Calculated properties

a-In–Ga–Zn–O with cation ratio In:Ga:Zn = 1:4:1, Ga atom (bonded to 6 O; 3.71 Å from the defect) at an O vacancy holding one H (charge +1; as H on metal; the missing O was bonded to 3 Ga; nearest metals Ga at 1.8 Å, Ga at 2.0 Å, Ga at 2.2 Å, Ga at 3.1 Å and Zn at 3.1 Å) | r²SCAN (remark: such values missed their lab check; a learned potential made the glass) | ⁷¹Ga quadrupolar coupling constant C_Q: 4.5 MHz | η (EFG): 0.63
the gas-phase reaction Ru(MeCp)(dmpd) → Ru(MeCp) + dmpd, dmpd: 2,4-dimethylpentadienyl | a collision-limit estimate on ωB97M(2)//PBE0-D3(BJ) (remark: not checked against measurements; far from the other functionals) | upper-bound log10 k(p→∞) at 200 °C, with k in s⁻¹: -40.1 | upper-bound log10 k(p→∞) at 300 °C, with k in s⁻¹: -29.4 | upper-bound log10 k(p→∞) at 400 °C, with k in s⁻¹: -21.9